First-principles data

PET-OMat-S (machine-learned potential) run on Ni2CuAuSn8 (I4/mmm) finished: speed of sound (shear waves, polycrystal) = 1.325 km/s, Debye temperature derived from elastic moduli = 157.8 K
DFT (LDA) run on cubic NbN (Pm-3m, cubic) finished: DOS near EF (about ±0.2 eV) = 0.798 states/eV per atom